Compound & Symmetry & Case & Theory & Remark & Result \\
\hline
hexagonal Au2Sn3 & P63/mmc, hexagonal & (0001) surface plane, 19.7 Å thick film & r²SCAN+rVV10 & doubtful: it includes the strain energy of another functional's geometry & surface energy 0.7 J/m2 \\
rhombohedral K5LiSb2 & R-3m, rhombohedral & (10-10) surface plane, 5.1 Å thick film & hybrid DFT (HSE06) & - & theoretical band gap 0.5 eV \\
Ag13In2 & P-1 & (110) surface, 7.8 Å film & TM & - & work function 4.2 eV \\
tetragonal Rb5CoTeO2 & P4/mmm, tetragonal & Ba_Rb (10-fold site), substitution level 1/20 & hybrid DFT (HSE06) & - & largest spin moment on one atom 2.023 μB \\
In3SeF7 & - & neutral F vacancy (site 1 of 3) in a sheet, 33-atom cell & HISS & doubtful & electron affinity 4.0 eV \\
monoclinic In3PAsSb & Pm, monoclinic & neutral P_As (site 2 of 2), 24-atom supercell & r²SCANh & doubtful & theoretical gap between filled and empty levels 0.199 eV \\
rhombohedral SrBiO3 & R3, rhombohedral & - & DFT (LDA) & doubtful: it includes the strain energy of another functional's geometry & formation energy -2.1 eV/atom \\
Ag2Cu5 & I4/mmm & (001) surface, 11.9 Å film & HSE12s & - & density of states within about 0.2 eV of the Fermi level 0.212 states/eV per atom \\
trigonal CdHgTe2 & P3m1, trigonal & (11-20) surface plane, 9.2 Å thick film & r²SCAN+rVV10 & doubtful: it includes the strain energy of another functional's geometry & surface energy 0.3 J/m2 \\
monoclinic AuInTe2 & P21, monoclinic & - & PET-MAD-S 1.6+D3(BJ) (machine-learned potential) & without LO-TO splitting & highest zone-center phonon frequency 178 cm-1 \\
orthorhombic Sc2BiSbO8 & Cmmm, orthorhombic & (010) surface plane, 3.5 Å thick film & HISS & - & electron affinity 4.9 eV \\
RbLaSiC4N8 & I-4 & neutral N vacancy (3-fold site), 30-atom cell, from the pure elements & r²SCAN+rVV10 & - & formation energy 3.2 eV \\
HfZrCr4 & F-43m & V substituting for Cr, 1 in 16 & MACE-MPA-0 (machine-learned potential) & - & substitution energy 0.0 eV \\
monoclinic Ga3Al4N7 & Cm, monoclinic & Ge_Ga (site 1 of 3), substitution level 1/6 & HLE17 & - & theoretical widest gap near the Fermi level 3.303 eV; theoretical gap between filled and empty levels 0.000 eV \\
rhombohedral InCrO2 & R-3m, rhombohedral & Mg_In, substitution level 1/7 & DFT (r2SCAN) & - & density of states within about 0.4 eV of the Fermi level 0.239 states/eV per atom; spin polarisation near the Fermi level 84.09 %; net spin moment of the cell 20.47 μB; largest spin moment on one atom 2.838 μB \\
tetragonal LaFeCoB2 & I-4m2, tetragonal & (100) surface plane, 7.3 Å thick film & DFT (r2SCAN) & - & density of states within about 0.2 eV of the Fermi level 0.554 states/eV per atom \\
rhombohedral W5Al2C3 & R-3m, rhombohedral & - & rMS-RPBEl & doubtful: the cell's symmetry or starting geometry may have kept it from a lower structure & density of states within about 0.4 eV of the Fermi level 0.642 states/eV per atom \\
Pd3AuBi2Sb6 & R-3 & - & optB88-vdW & - & density of states within about 0.4 eV of the Fermi level 0.404 states/eV per atom \\
cubic TiMn2Sb & Fm-3m, cubic & (110) surface plane, 6.4 Å thick film & DFT-PBEsol & doubtful & mean distance to the nearest neighbour 2.565 Å; distance between the film's outermost nuclei 4.626 Å; shortest distance between two atoms 2.554 Å \\
monoclinic Sr2ZnO3 & C2/c, monoclinic & (001) surface plane, 11.8 Å thick film & DFT (LDA) & - & electron affinity 2.7 eV \\
trigonal TiMoCN & P-3m1, trigonal & neutral Va_Ti (next to 6 C), 32-atom supercell & DFT (r2SCAN) & - & density of states within about 0.4 eV of the Fermi level 0.335 states/eV per atom \\
MnRh2TeO8 & P2/m & neutral Mn-on-Rh antisite, 24-atom cell, from the pure elements & BEEF-vdW & doubtful: it includes the strain energy of another functional's geometry & formation energy -2.8 eV \\
trigonal WMo5N3 & P3m1, trigonal & neutral Va_N (site 3 of 3), pure-element reservoirs, 36-atom supercell & PET-OMAD-S (machine-learned potential) & - & formation energy 1.6 eV \\
hexagonal Mg4Zn3 & P63/m, hexagonal & (0001) surface plane, 6.9 Å thick film & optPBE-vdW & doubtful: it includes the strain energy of another functional's geometry & surface energy 0.7 J/m2 \\
MgMn2Cl6 & C2/m & neutral Mg vacancy, 36-atom cell & DFT (r2SCAN) & not the ground state & net spin moment of the cell 38 μB; largest spin moment on one atom 4.556 μB \\
cubic TiCu5 & F-43m, cubic & vanadium-for-Ti substitution, substitution level 1/4 & DFT-PBEsol & doubtful: the average over energy may be far from the value at the Fermi level itself, and can even change the other way & density of states within about 0.4 eV of the Fermi level 0.648 states/eV per atom \\
monoclinic In4Al4Se3S5 & Pm, monoclinic & - & hybrid DFT (HSE06) & doubtful: it includes the strain energy of another functional's geometry & energy of mixing from InAlS2 and InAlSe2 in the Pnma structure 11.79 meV/atom \\
2H-niobium(IV) sulfide & P63/mmc, hexagonal & Se_Nb, substitution level 1/8 & HSE06+D3(BJ) & - & substitution energy 5.0 eV \\
tetragonal LaRuIn5 & P4/mmm, tetragonal & neutral Ru_i, pure-element reservoirs, 28-atom supercell & DFT-PBEsol & - & formation energy 1.1 eV \\
hexagonal Y3CuAl3Si2 & P-62m, hexagonal & (10-10) surface plane, 11.9 Å thick film & DFT-PBEsol & - & surface energy 1.4 J/m2 \\
beta-strontium carbodiimide & - & (11-20) surface plane, 3.9 Å thick film & DFT (r2SCAN) & - & electron affinity 1.4 eV \\
hexagonal LaIrSn & P-62m, hexagonal & (10-10) surface plane, 19.3 Å thick film & r²SCAN+SOC & doubtful: it includes the strain energy of another functional's geometry & surface energy 1.2 J/m2 \\